Calculated properties

Within DFT-PBE, trigonal As1 Cd1 Mg2 P1 (P3m1, no. 156) ((0001) biaxial strain, ε = +1.2%) is found to have a lowest optical phonon at the zone centre (negative if imaginary) of 102.8 cm⁻¹.
Within DFT-PBEsol, tetragonal Cu1 Na1 Se1 (P4/nmm, no. 129) (uniaxial strain ε = -2.4% along [110]) is found to have a lowest optical phonon at the zone centre (negative if imaginary) of 47.76 cm⁻¹.
trigonal Ge1 Si2 (P3m1, no. 156) was studied in revPBE, where its lowest optical phonon at the zone centre (negative if imaginary) equals 75.08 cm⁻¹.
tetragonal ordered Zr0.5Ti0.5PdSn (P-4m2, no. 115) was studied in DFT-PBEsol, where its lowest optical phonon at the zone centre (negative if imaginary) equals 100.9 cm⁻¹.
Within DFT-r2SCAN, tetragonal Ag1 Na1 Te1 (P4/nmm, no. 129) is found to have a lowest optical phonon at the zone centre (negative if imaginary) of 30.11 cm⁻¹.
Within MACE-MPA-0 (machine-learned potential), a nanosheet of lead(II) oxide (PbO) (isotropic in-plane strain of -0.5%) is found to have a lowest optical phonon at the zone centre (negative if imaginary) of 74.00 cm⁻¹.
Within GFN1-xTB (tight binding), rhombohedral ordered AlP0.375As0.625 (R3m, no. 160) is found to have a lowest optical phonon at the zone centre (negative if imaginary) of 32.08 cm⁻¹.
rock-salt MgSe (Fm-3m) (+1.5% uniaxial strain along [110]) was studied in DFT-PBE, where its lowest optical phonon at the zone centre (negative if imaginary) equals 160.3 cm⁻¹, its mean electronic relative permittivity equals 6.631 and its long-wavelength refractive index (mean over directions) equals 2.575. When unstrained MgSe (rock salt, Fm-3m) is measured, the refractive index is 2.44 (at 589 nm). When unstrained MgSe (rock-salt, Fm-3m) is measured, the electronic permittivity is 5.95.
hexagonal indium monosulfide (InS) (P63/mmc, no. 194) was studied in PBE+D3(BJ), where its lowest optical phonon at the zone centre (negative if imaginary) equals 24.85 cm⁻¹.
PbGeO4 (Cmmm) was studied in DFT-PBE, where its lowest optical phonon at the zone centre (negative if imaginary) equals 48.05 cm⁻¹.
Within PET-OMat-S (machine-learned potential), tetragonal Ga2 Ge1 Se2 Te2 (I-4m2, no. 119) is found to have a lowest optical phonon at the zone centre (negative if imaginary) of -110.1 cm⁻¹.
Within SevenNet-0 (machine-learned potential), tetragonal NbRu (uniaxial strain ε = +0.5% along [110]) is found to have a lowest optical phonon at the zone centre (negative if imaginary) of -33.93 cm⁻¹.
CaSb2TiS6 (R3) was studied in SevenNet-l3i5 (machine-learned potential), where its lowest optical phonon at the zone centre (negative if imaginary) equals 52.50 cm⁻¹.
Mn2SSe (P-6m2) was studied in SevenNet-l3i5 (machine-learned potential) (remark: doubtful: it relaxed to a cell whose proportions differ from the given one's by over 8%), where its lowest optical phonon at the zone centre (negative if imaginary) equals 126.1 cm⁻¹.
Within PET-OMat-S (machine-learned potential), trigonal Bi1 Cd1 Ge1 N1 (P3m1, no. 156) is found to have a lowest optical phonon at the zone centre (negative if imaginary) of 53.10 cm⁻¹.
orthorhombic Al3 N4 Y1 (Cmmm, no. 65) ((001) biaxial strain, ε = +1.5%) was studied in DFT-PBE, where its lowest optical phonon at the zone centre (negative if imaginary) equals 94.41 cm⁻¹ and its mean electronic relative permittivity equals 7.061.